First-principles data

- adsorbed AsCl3 on hydroxylated alpha-Al2O3(0001), 15.3 bridging OH/nm², coverage 0.73 per nm², intact: HSE06-D3//r2SCAN+rVV10 (remark: not checked against measurements) adsorption energy (negative if bound) -0.95 eV
- gas-phase dissociative ionization e⁻ + AlH2(OSiMe3) → AlH(OSiMe3) + H⁺ + 2 e⁻: r2SCAN-D4//ωB97X-D3(BJ) (remark: not checked against measurements) thermochemical threshold energy at 0 K 17.00 eV
- amorphous In-Ga-Zn oxide (In:Ga:Zn = 4:2:3), O atom (neighbours In at 2.11 Å (which has 5 O), In at 2.14 Å (6 O), In at 2.18 Å (5 O); 2.56 Å from the defect) at an O vacancy (charge +2; the missing O was bonded to 1 In, 2 Ga and 1 Zn; nearest metals In at 2.2 Å, Ga at 2.2 Å, Ga at 2.4 Å, Zn at 3.1 Å and Ga at 3.2 Å), 1 eV broadening, energy scale calibrated to ZnO's measured peak: r2SCAN with a full core hole (remark: such values missed their lab check; a learned potential made the glass; the structure isn't a minimum in HSE06) onset of the O K-edge absorption (where the cross-section reaches 0.25 Mb) 531.32 eV, centroid of the O K-edge absorption (over 528 to 548 eV) 537.95 eV, peak energy of the O K-edge absorption (1st of 2 peaks) 532.9 eV, peak energy of the O K-edge absorption (2nd of 2 peaks) 538.1 eV
- m-hafnium oxide, iron at an interstitial site, charge +1, spin 3/2, about Ci symmetry, nucleus: Hf with 7 O at 2.03 to 2.26 Å, 4.68 Å from the atom with the most spin, mean of 2 alike: r2SCAN on HSE06 geometries net spin on the atom (in its Voronoi cell) 0.002 electrons
- amorphous In-Ga-Zn oxide (In:Ga:Zn = 2:3:1), In atom (neighbours O at 2.06, 2.17, 2.18, 2.27, 2.30 and 2.45 Å; nearest metal Zn at 2.99 Å; 5.89 Å from the defect) at an O vacancy (charge +1; the missing O was bonded to 2 In and 1 Ga; nearest metals In at 2.3 Å, In at 2.4 Å, Ga at 2.9 Å, In at 3.0 Å and Zn at 3.4 Å): LAK on r2SCAN geometries (remark: a learned potential made the glass; it may ionize in a larger cell; this form is never the stable one in HSE06) net s spin on the atom (in its PAW sphere) 0.004 electrons, net p spin on the atom (in its PAW sphere) 0.000 electrons, net d spin on the atom (in its PAW sphere) 0.000 electrons
- wurtzite-structure Al0.67Sc0.33N containing 2.08 at.% zinc and 2.08 at.% silicon relative to total cations, stress-free, one quasi-random Al30Sc16SiZnN48 cell: DFT-PBEsol static permittivity perpendicular to c (at fixed strain) 10.05, static permittivity along c (at fixed strain) 14.22
- amorphous In-Ga mixed oxide with a molar In-to-Ga ratio of 1:2, O atom (bonded to 2 In and 2 Ga; 3.31 Å from the defect) at interstitial H (charge +1; as a hydroxyl; nearest metals Ga at 2.4 Å, In at 2.5 Å, Ga at 2.6 Å, In at 2.7 Å and Ga at 2.8 Å): DFT-r2SCAN (remark: such values missed their lab check; a learned potential made the glass) quadrupole coupling C_Q of ¹⁷O -1.15 MHz, field-gradient asymmetry η 0.13
- gas-phase dissociative electron attachment e⁻ + InMe3(NMe3) → InMe2(NMe3) + CH3⁻: B2GP-PLYP-D3(BJ)//ωB97X-D3(BJ) (remark: not checked against measurements) thermochemical threshold energy at 0 K 2.85 eV
- an O vacancy with added 2 H near the interface of amorphous Al2O3 on amorphous InGaZnO4, 0.7 Å into the amorphous InGaZnO4 from interface 2: HISS (remark: one site in one model; not checked against measurements) binding energy (positive if bound) relative to 2 free H atoms (charge +1 before and after) 4.55 eV, binding energy (positive if bound) relative to 2 free H atoms (charge 0 before and after) 5.09 eV
- diamond cubic silicon, substitutional carbon neighboring a lattice vacancy, charge +1, spin 1/2, about C3v symmetry, nucleus: Si with 4 Si at 2.35 to 2.36 Å, 6.16 Å from the atom with the most spin, mean of 3 alike: DFT-HSE06 (remark: sensitive to the k-mesh; the isotropic part lacks core polarization) isotropic ²⁹Si hyperfine coupling a -2.65 MHz, axial ²⁹Si hyperfine coupling b (A∥ = a + 2b) -1.10 MHz
- initially bare rutile TiO2(110), after adsorbing 0.9 HCl per nm², 1.15 nm² cell: r2SCAN+rVV10 (remark: from a provisional projection; sensitive to the slab's thickness) mean ICOHP of the intact back bonds to O before the modification (surface Ti bonded to 1 Cl of the added atoms) -4.71 eV, mean ICOHP of the intact back bonds to O after the modification (surface Ti bonded to 1 Cl of the added atoms) -3.85 eV
- beta-silicon nitride, carbon on the silicon site neighboring a missing nitrogen atom, in its lowest form at each charge: DFT-r2SCAN (remark: not checked against measurements) relaxation volume (charge 0) -9.8 Å³
- SiH2F2_ad → SiHF2_ad + H_ad on IrSi (011) (Si-terminated, axes b < a < c): rev-vdW-DF2 (remark: this method missed its lab check; the path may rise further; only an estimate, as no saddle converged; further bonds break past the saddle) activation barrier from the adsorbed reactant 0.07 eV, energy of the transition state relative to the gas-phase reactant -0.20 eV
- gas-phase dissociative ionization e⁻ + MoCl4(NEt2) → MoCl3(NEt2) + Cl⁺ + 2 e⁻: PBE0-D3(BJ)//ωB97X-D3(BJ) (remark: not checked against measurements) thermochemical threshold energy at 0 K 15.34 eV
- non-crystalline InGaZnO4, Zn atom (bonded to 4 O and 1 H; to 4 O without the defect; 1.74 Å from the defect) at interstitial H (charge -1; as H on metal; nearest metals Zn at 1.6 Å, Zn at 1.7 Å, Ga at 2.5 Å, Ga at 2.8 Å and In at 3.5 Å): HSE06 on r2SCAN geometries (remark: such values missed their lab check; a learned potential made the glass; usually not the lowest form at this charge; includes a lasting rearrangement of the glass) quadrupole coupling C_Q of ⁶⁷Zn 27.4 MHz
- an adlayer of atomic P on Ru/Si-terminated CsCl-type RuSi(110), 0.97 nm² cell: rev-vdW-DF2 (remark: not checked against measurements; lies above a mixture of thinner and denser layers in rev-vdW-DF2) mean formation energy per adsorbate (12.3 per nm², against PH3(g) and H2(g)) -0.59 eV
- gas-phase EI fragmentation pathway SbOCl + e⁻ → SbCl + O⁺ + 2e⁻: PBE0-D3(BJ)//ωB97X-D3(BJ) (remark: not checked against measurements) thermochemical threshold energy at 0 K 18.10 eV
- gas-phase electron-impact dissociative ionization NS + e⁻ → N⁺ + S + 2e⁻: B2GP-PLYP-D3(BJ)//ωB97X-D3(BJ) (remark: not checked against measurements) thermochemical threshold energy at 0 K 19.16 eV
- free-standing HfO2 slab (parent phase: monoclinic P21/c, orientation: (-111), cation layers: 6), bare, doped with 2 Lu for Hf and 1 O vacancy per 44 Å² cell, dopants in the middle layers: r2SCAN on r2SCAN+rVV10 geometries (remark: not checked against measurements) solution energy (taking up bixbyite Lu2O3 and giving off monoclinic HfO2) 0.748 eV per Lu, magnitude of the change on doping in the vacuum-level step 0.11 eV
- MoSi2 (space group I4/mmm), Ar on Si's site: LAK + defect scattering theory (remark: not checked against measurements; only the initial slope, as a whole at.% may add far less; may not be converged with the cell's size) residual resistivity in the dilute limit (averaged over directions) 272 μΩ cm per at.%
- gas-phase dissociative electron attachment e⁻ + MoO2Cl(NEt2) → MoO2Cl⁻ + NEt2: B2GP-PLYP-D3(BJ)//ωB97X-D3(BJ) (remark: not checked against measurements; a ground state's spin is unsure) thermochemical threshold energy at 0 K 1.66 eV
- Nb4N3 (space group I4/mmm), interstitial Al: DFT-r2SCAN (remark: not checked against measurements) solution energy (against bulk Al) 5.13 eV
- amorphous SiO2 with 4.1 OH per nm², band of the bend of OH bonded to Si (mixed with the antisymmetric N-C stretch of CH3 bonded to N; the highest in wavenumber of 3 such; one mode per cell) at the reacting site after the step O-H* + SiMe2(NMe2)2 → O-SiMe(NMe2)2* + CH4, 1.5 nm² cell: rev-vdW-DF2 (remark: not checked against measurements; one small patch, and a learned potential made the glass; the product may have lower forms) infrared intensity (per cell, field normal to the surface) 18 km/mol
- the gas-phase ion-pair formation e⁻ + SnF3 → SnF2⁺ + F⁻ + e⁻: ωB97M-V//ωB97X-D3(BJ) (remark: not checked against measurements) thermochemical threshold energy at 0 K 10.29 eV